DFT results

We ran r²SCAN on triclinic TlGa5(OH)6F12 [P-1] and found that its V/N is 9.7 Å³/atom.
We ran r2SCAN+U on monoclinic KNiO2 [C2/m] and found that its volumetric mass density is 3.14 g/cc and its signed distance to the hull of all other phases (positive above) is 14 meV/atom.
We ran r²SCAN on a (02-27) slab of rhombohedral Ti3Mo2Ru2 [R-3m] and found that its surface energy σ is 3.14 J/m^2.
When tetragonal Lu5Ta2N5 [I4/mmm] is calculated with r²SCAN, the bulk modulus K is 184 GPa.
When orthorhombic Y7NiPd2 [Cmc2_1] is calculated with r²SCAN, the net magnetization is 0.23 μ_B/atom.
We ran r²SCAN on a (011) slab of orthorhombic V5GaC2 [Immm] and found that its surface energy σ is 2.60 J/m^2.
When trigonal MgTiTa2N4 [P-3m1] is calculated with r²SCAN (remark: the magnetic order is undecided), the largest atomic magnetic moment is 0.08 μ_B, the saturation magnetic polarisation J_s is 0.01 T, the modulus of the electron spin polarization P(E_F) is 22 % and the FM stabilisation energy against the most favourable competing order is 1 meV per magnetic atom.
We ran r²SCAN on a (001) slab of tetragonal AgCuAl2Se4 [I-42m] and found that its surface energy σ is 0.34 J/m^2.
We ran r²SCAN on a (312) slab of tetragonal Na4Cu6Cd2As4S13 [I-42m] (remark: may be polar) and found that its surface energy σ is 0.40 J/m^2.
We ran r²SCAN on trigonal Cs6Pb6Ti4Si2O21 [P-31m] and found that its V/N is 20.4 Å³/atom.
We ran r²SCAN on chalcopyrite CuAlS2 and found that its vertical energy gap from the conduction band edge to the next band up is 0.03 eV, its minimum splitting between the top two valence bands near the VBM is 0.09 eV, its minimum eigenvalue of the hole effective-mass tensor is 1.14 m0, its hole effective mass in the heaviest direction is 1.85 m0, its splitting between the spin-up and spin-down valence band maxima is 0.00 eV and its splitting between the top two valence bands at the VBM is 0.17 eV. Experimentally, it has a hole mass of 1.1 m_e (single crystal, heavy holes, topmost valence band V1, from exciton translation mass 1.0-1.3, exciton reflectivity analysis).
We ran r²SCAN on a (001) slab of monoclinic Cu27Pb2Sn24Sb4 [C2/m] and found that its E_ad of H using r²SCAN is 0.19 eV.